Computed values

Cr substituting for Ir in Ca4IrO6 (space group R-3c) (1 in 4) was studied in r²SCAN+rVV10 (remark: doubtful: the moment doesn't fit the electron count, so bands are partly filled on this k-mesh), where its calculated widest gap near the Fermi level equals 2.814 eV and its calculated gap between filled and empty levels equals 0.000 eV. Within HSE06+D3(BJ), Cl incorporated on the S sublattice (Cl_S) (site 1 of 3) in Sc2Sb2S3Se3 (space group #160) (site fraction 1/12) is found to have a calculated widest gap near the Fermi level of 1.315 eV and a calculated gap between filled and empty levels of 0.000 eV. Ti substituting for La in La2Zr2O7 (space group Fd-3m) (1 in 8) was studied in mBEEF (remark: doubtful), where its calculated widest gap near the Fermi level equals 2.952 eV. Al3As2Sb (space group #186) was studied in HSEsol, where its calculated widest gap near the Fermi level equals 1.371 eV and its calculated gap between filled and empty levels equals 1.371 eV. Within HSE06+D3(BJ), P incorporated on the S sublattice (P_S) (site 2 of 2) in HfSn4S2Se8 (space group #156) (12.5% P doping) (remark: doubtful) is found to have a calculated widest gap near the Fermi level of 0.320 eV. Within WC, a neutral Cl vacancy in RbBrCl2 (space group R-3m) (48-atom cell) (remark: doubtful) is found to have a calculated widest gap near the Fermi level of 0.882 eV. A neutral Se-on-Te antisite (Se_Te) (site 1 of 3) in HgAl2SeTe3 (space group #1) (simulation box of 35 atoms) was studied in HLE16, where its calculated widest gap near the Fermi level equals 1.628 eV and its calculated gap between filled and empty levels equals 1.628 eV. S incorporated on the O sublattice (S_O) (next to 5 Ca and 1 Mg) in Ca3MgO4 (space group #65) (site fraction 1/16) was studied in SCAN+rVV10, where its calculated widest gap near the Fermi level equals 4.021 eV and its calculated gap between filled and empty levels equals 4.021 eV. Experimentally, La2O3 (C-form, Ia-3) has an optical gap of 5.6 eV (film, onset of strong absorption, UV absorption edge). Within HSE06, W incorporated on the La sublattice (W_La) (site 1 of 2) in C-type La2O3 (site fraction 1/16) is found to have a calculated widest gap near the Fermi level of 3.087 eV, a calculated gap between filled and empty levels of 1.345 eV and a net spin moment of the cell of 3 μB. Within LDA, Bi incorporated on the Sb sublattice (Bi_Sb) (site 2 of 4) in ordered AlAs0.375Sb0.625 (space group #6) (site fraction 1/20) is found to have a calculated widest gap near the Fermi level of 0.777 eV and a calculated gap between filled and empty levels of 0.777 eV. Within HSE06+SOC, Zn incorporated on the Tl sublattice (Zn_Tl) (9-fold site) in GdTl9Te6 (space group #87) (site fraction 1/18) is found to have a calculated widest gap near the Fermi level of 0.248 eV. Bi incorporated on the Hf sublattice (Bi_Hf) in Sr2HfPtO6 (space group #12) (site fraction 1/4) was studied in HSE06 (remark: doubtful: the moment doesn't fit the electron count, so bands are partly filled on this k-mesh), where its calculated widest gap near the Fermi level equals 1.375 eV, its calculated gap between filled and empty levels equals 0.000 eV, its net spin moment of the cell equals 0.500 μB and its largest spin moment on one atom equals 0.085 μB.